formula & case & theory & remark & ground-state Bader charge of W [e] & Bader charge of W with the core hole (hole charge included) [e] \\
\hline
clean W(110) & surface W atom (bonded to 10 W, and to N and Sn of the adsorbate; 0.2 Å above the adsorbate-free surface's top heavy atom; one of 2 alike) beside intact adsorbed Sn(NMe2)4, coverage 0.88 per nm² & r²SCAN on r²SCAN+rVV10 geometries & at best metastable, as a reacted form is lower & 0.26 & -0.33 \\